First-principles data

Formula & System & Method & Remark & Shortest bond length Si-H [Å] & Longest bond length Si-H [Å] & Bond length Si-N [Å] & Bond length Si-Ru (to the surface) [Å] & Height above the adsorbate-free surface's top heavy atom [Å] \\
\hline
Ru(0001) with one hcp-bound O atom per four top-layer Ru atoms (2×2 periodicity) & Si atom (bonded to 3 H and N, and to Ru of the surface) of intact adsorbed SiH3(NEt2), surface coverage 0.99 nm⁻² & r²SCAN+rVV10 & at best metastable, as a reacted form is lower & 1.48 & 1.62 & 1.70 & 2.90 & 1.7 \\